With r2SCAN meta-GGA, we obtain for substitutional P on Si sites at the MoSi$_{2}$(110)/TiN(111) interface (tetragonal MoSi$_{2}$, N-terminated TiN) (most open Si site, solute density 1/0.71 nm⁻², coincidence cell 4:9, twist 0.1°, ε(TiN) = 0.9%, 0.6%) (remark: not checked against measurements; an idealized interface, with no sites tried inside the TiN) a segregation energy from a substitutional site in bulk MoSi2 (negative if bound) of -0.49 eV.

Calculations on a pair made of Sn at the Si position and a Na interstitial defect in α-quartz SiO$_{2}$ (defect charge 0, electron spin 1/2, point symmetry ~C1) with DD-PBE0 on HSE06 geometries yield a net spin on all the Na atoms of 0.00 electrons, a net spin on all the O atoms of 0.48 electrons, a net spin on all the Si atoms of 0.00 electrons and a net spin on all the Sn atoms of 0.52 electrons.